formula  system  functional  remark  result
a free-standing (001) film of 6 cation layers cut from polar orthorhombic (Pca21) HfO2  polar axis c, with 1 H2O taken up on each face per 26 Å² cell, faces named by its polarization as cut  one-shot HSE06 on r2SCAN+rVV10 orbitals and geometries  not checked against measurements; the film left that phase as it relaxed, and what it became depends on the search; sensitive to the arrangement of H; the k-mesh can miss a band edge  electron affinity (EA) on the face with positive polarisation charge 1.49 eV; P− surface electron affinity 1.96 eV
polar o-phase (Pca21) Hf0.5Zr0.5O2 (010) film with 6 layers of metal ions and vacuum on both sides  peroxide-forming O adatoms at a coverage of 2 per 27 Å² on each side, polar axis along [001], Hf and Zr on alternating planes  one-shot HSE06 on r2SCAN+rVV10 orbitals and geometries  not checked against measurements; the k-mesh can miss a band edge  E_vac − E_CBM(bulk) at the surface with the higher vacuum level 4.32 eV; χ (bulk CBM, lower-E_vac side) 3.15 eV
unsupported (001) nanosheet of 6 cation layers taken from the Pbcn polymorph of GeO2 (isostructural with α-PbO2)  2×1 slab with HF adsorbed on both sides, 2 per 46 Å² on each, indexed to a 4.3 × 5.3 × 4.8 Å cell  r2SCAN+rVV10  not checked against measurements; sensitive to the arrangement of H; the k-mesh can miss a band edge  depth of the bulk conduction band minimum below the mean vacuum level of the two faces 5.83 eV
substrate-free ZrO2 film 6 cation layers thick, cut parallel to the (100) plane of the non-polar Pbcn crystal  indexing cell 5.0 Å × 5.6 Å × 5.2 Å, HF uptake of 1 per 29 Å² per side  one-shot HSE06 on r2SCAN+rVV10 orbitals and geometries  not checked against measurements; the Pbcn crystal isn't quite a minimum; sensitive to the arrangement of H; the k-mesh can miss a band edge  depth of the bulk conduction band minimum below the mean vacuum level of the two faces 2.88 eV
freestanding (100) film of cubic-phase CeO2 (fluorite, space group Fm-3m) with a thickness of 6 cation layers  1 O replaced by 2 F apiece on each surface per 29 Å² cell  r2SCAN+rVV10  not checked against measurements; the k-mesh can miss a band edge  depth of the bulk conduction band minimum below the mean vacuum level of the two faces 5.80 eV
a free-standing (001) film of 6 cation layers cut from brookite (Pbca) TiO2  indexed on a 9.2 × 5.4 × 5.1 Å cell, with 1 × (3 O replaced by 2 N) on each face per 50 Å² cell  one-shot HSE06 on r2SCAN+rVV10 orbitals and geometries  not checked against measurements; one-shot gaps come out too wide in this compound; the k-mesh can miss a band edge  χ (mean of both faces) 3.88 eV; computed band gap Eg (counting any surface states) 3.51 eV
β-Ga2O3 film (C2/m phase, (001) orientation, free-standing, 6 cation layers)  hkl for a 12.2 × 3.0 × 5.8 Å cell, ε_biax = -2%, bare  one-shot HSE06 on r2SCAN+rVV10 orbitals and geometries  not checked against measurements; the k-mesh can miss a band edge  depth of the bulk conduction band minimum below the mean vacuum level of the two faces 6.38 eV
a free-standing (111) film of 6 cation layers cut from cubic (fluorite, Fm-3m) CeO2  1×2 cell, bare, doped with 2 Y for Ce and 1 O vacancy per 102 Å² cell, dopants in the second cation layer  one-shot HSE06 on r2SCAN+rVV10 orbitals and geometries  not checked against measurements; one-shot gaps come out too wide in this compound; the k-mesh can miss a band edge  electron affinity of the surface near the dopants 2.46 eV; electron affinity (EA) at the face farther from the dopants 2.90 eV; computed band gap Eg (counting any surface states) 4.28 eV